Calculated properties

monoclinic hafnia, Pd at the Hf position, charge state +1, total spin 1/2, approximate point group C1
functional: PBEsol on HSE06 geometries
total spin-up minus spin-down population of the Hf atoms: -0.03 electrons
total spin-up minus spin-down population of the O atoms: 0.89 electrons
total spin-up minus spin-down population of the Pd atoms: 0.14 electrons